Computed values

[N12] CsKZnSiTe4 in I222, no. 23: reciprocal of the direction-averaged inverse hole effective mass = 0.528 mₑ, highest Γ-point phonon frequency of the simulation cell = 361.1 cm⁻¹, ΔE_mix vs. I-42m Cs2ZnSiTe4 and I-42m K2ZnSiTe4 = 8.741 meV per atom
[HISS+SOC] NaLuRuH6 in F-43m, no. 216, sheared by +6.75% between the [110] and [001] axes: calculated direct band gap = 4.713 eV
[optPBE-vdW] Cs2Mg2SbBi in P4mm, no. 99: reciprocal of the direction-averaged inverse hole effective mass = 0.477 mₑ
[DFT (r2SCAN)] Ga2S2Te in Cc, no. 9 (remark: without LO-TO splitting): highest Γ-point phonon frequency = 387 cm⁻¹